First-principles data

compound, symmetry, case, method, remark, surface energy per unit area [J/m^2]
CsCdIBr2, P4/mmm, (102) surface, r2SCAN, -, 0.13
r-boron nitride(0001) surface, -, -, r2SCAN+rVV10, -, 0.21
Ca3HfAs2F4, P-3m1, (01-13) surface, r2SCAN, -, 0.63
rhombohedral C3S(11-20) surface, No. 160, -, r2SCAN, -, 1.37
Cs2AgTaTe4(110) surface, No. 5, -, r2SCAN+rVV10, -, 0.20
Ga4GeAs3(211) surface, No. 215, -, r2SCAN, -, 0.77
SnN2, Pa-3, (201) surface, r2SCAN, -, 1.89
AlTi4N5, P3m1, (10-12) surface, r2SCAN, -, 1.66
BiTa7O19, P-6c2, (10-12) surface, r2SCAN, -, 1.22
RbAg3Au2(11-21) surface, No. 191, -, r2SCAN, -, 0.65
Rb3ReO5(100) surface, No. 4, -, r2SCAN, -, 0.22
Pb2TeF2(102) surface, No. 139, -, r2SCAN, -, 0.25
Mo2GeAs(20-23) surface, No. 187, -, r2SCAN, -, 1.95
NaAlSbAs3(001) surface, No. 62, -, r2SCAN+rVV10, may be polar, 0.69
Sc2Mo2C3, C2/m, (31-1) surface, r2SCAN, -, 1.77
ReRuOsB6(10-11) surface, No. 164, -, r2SCAN, -, 2.91
Li3CaSbO5(11-1) surface, No. 2, -, r2SCAN, -, 0.87
Li2Ag4Te3, P21/c, (101) surface, r2SCAN+D4, perhaps lowered by a distortion, 0.57
TaCuSi(114) surface, No. 139, -, r2SCAN, -, 1.83
chromium(III) tantalate(100) surface, No. 113, -, r2SCAN+U, -, 1.48
Be2PdO3, P42/mmc, (100) surface, r2SCAN, -, 1.32
Ti4Nb2GaAlH2(001) surface, No. 38, -, PBEsol, -, 1.93
LuCu6Ta7O22(11-20) surface, No. 148, -, r2SCAN, -, 1.04
RbTlZnSiTe4(130) surface, No. 23, -, r2SCAN, -, 0.25